DFT results

formula & symmetry & method & remark & effective mass of electrons [m0] \\
\hline
Mg2Zn4Se5Te & P3m1 & MGGAC & - & 0.21 \\
K3AgBr2 & I4/mmm & MS0 & - & 0.53 \\
SrCuAgSiSSe3 & P1 & M11-L & doubtful & 0.28 \\
SrPb4Se4S & Immm & DFT-r2SCAN & doubtful & 0.22 \\